Crystal  Case  Method  Remark  Gibbs energy of the ninth transition state relative to the separated reactants (Ge-O forms, O-O breaks and 3 H transfers, 25 °C) [kJ/mol]  Relative Gibbs energy of the post-reaction complex (25 °C, separated reactants as zero) [kJ/mol]
the aqueous oxidation of the Ge-Si bond of Ge(OH)3-SiH3 (a cluster model of SiGe) by peracetic acid with HF  3 further explicit waters, etchant at 1 mol/L, its parts already together, multistep oxidation  ωB97M-V/SMD//B3LYP-D4  this method missed its lab check  33.2  -453.3